DFT results

- tetragonal Ag7Cu (P4/mmm), under biaxial strain of +2% in the (110) plane: MACE-MPA-0 (machine-learned potential) atomic volume 17.5 Å³/atom
- tetragonal Ti4VSn3 (I4/mmm): optB88-vdW DOS within ~0.2 eV of EF 0.813 states/eV per atom, degree of spin polarisation around EF 5.05 %, maximum site-projected spin moment 0.511 Bohr magnetons
- rhombohedral In7PAs4Sb2 (R3m), under biaxial strain of +3% in the (10-10) plane: r2SCAN perpendicular strain ε⊥ along the (10-10) normal -2.151 %
- cubic ordered Zr0.5Ti0.5Co (Fm-3m): N12 (remark: without LO-TO splitting) maximum zone-center phonon frequency (no LO-TO splitting) 256 cm^-1
- rock-salt ScSe (Fm-3m): TASK computed bandgap energy 0.00 eV
- rhombohedral MnCo4In3 (R-3m), (0001)-plane biaxial strain: +1.5%, cell clamped out of plane: PBEsol DOS within ~0.2 eV of EF 0.769 states/eV per atom, degree of spin polarisation around EF 10.01 %, maximum site-projected spin moment 3.258 Bohr magnetons, strain energy 7.067 meV atom⁻¹, half-trace of the in-plane stress tensor (compression negative) 5.309 GPa
- rhombohedral Co2RhAl4 (R-3m): PET-OMat-S (machine-learned potential) (remark: without LO-TO splitting) maximum zone-center phonon frequency (no LO-TO splitting) 364 cm^-1
- tetragonal NdPd2Sn2 (I4/mmm), uniaxial strain ε = -1% along [100]: HLE17 (remark: doubtful) DOS within ~0.2 eV of EF 0.771 states/eV per atom, degree of spin polarisation around EF 17.74 %
- monoclinic C6H6N2O4S (Cc): r²SCAN+D3(BJ) (remark: doubtful) electron band mass 5.43 m₀
- rhombohedral Ti2PtAl3 (R-3m): LDA DOS within ~0.2 eV of EF 0.980 states/eV per atom
- orthorhombic MoSe3 (Imma): PBEsol DOS within ~0.2 eV of EF 0.655 states/eV per atom
- tetragonal Pb3Cd3S2Te4 (P4mm): PBEsol DOS within ~0.4 eV of EF 0.235 states/eV per atom
- tetragonal Sr2RuZnO6 (I4/m): HSE06 maximum site-projected spin moment 1.165 Bohr magnetons
- monoclinic C29H23OP (Cc), under 1 GPa pressure: HSE06+D3(BJ) computed Eg (direct) 4.421 eV
- CdAl2SnO6 (P-3m1), +2% biaxial strain in the (0001) plane, other dimensions held: r²SCAN+D3(BJ) computed bandgap energy 0.00 eV
- orthorhombic ordered Ga0.5Al0.5P0.5As0.5 (Pmm2), (001)-plane biaxial strain: -3%, cell clamped out of plane: evGW@r²SCAN computed bandgap energy 1.79 eV